formula	symmetry	theory	remark	compression modulus [GPa]
Ni$_4$Mn$_3$Fe	I4/mmm, No. 139	PET-OMat-S (machine-learned potential)	doubtful: it relaxed to a cell whose proportions differ from the given one's by over 8%	138
BeSiP$_2$	Pmn2$_1$, No. 31	GGA-PBEsol	-	95
Cd$_5$ZnS$_4$TeSe	Pm, No. 6	Stillinger-Weber (force field)	-	61
Ti5SiCN3	Imm2	PET-MAD-S 1.6 (machine-learned potential)	-	212
MnGaSi	I4/mmm, No. 139	PET-OMat-S (machine-learned potential)	-	129
SrPbHf$_2$O$_6$	Cm, No. 8	SevenNet-l3i5 (machine-learned potential)	-	101
LaYSb	P4/nmm	GGA-PBEsol	-	61
Fe$_5$Ge$_3$	Im$\bar{3}$m, No. 229	rVV10	-	195
InAlPAs	P222$_1$, No. 17	r2SCAN meta-GGA	-	73
Ti$_2$CoGa$_3$	P6$_3$/mmc, No. 194	PET-OMat-S (machine-learned potential)	-	132
Pd$_3$Pt$_2$Ag$_3$	Amm2, No. 38	PET-OMAD-S (machine-learned potential)	-	172
Ti3Co2Cu3	P-62m	EAM (force field)	-	100
Ti$_4$MoCo$_3$	P4/mmm, No. 123	PET-OMat-S (machine-learned potential)	-	161
Al8GaInN10	P4/m	PET-OMat-S (machine-learned potential)	-	222
Zr$_8$Ga$_4$B$_3$C	R$\bar{3}$m, No. 166	PET-OMAD-S (machine-learned potential)	-	112
Fe$_3$AlGe	R$\bar{3}$m, No. 166	GGA-PBEsol	-	161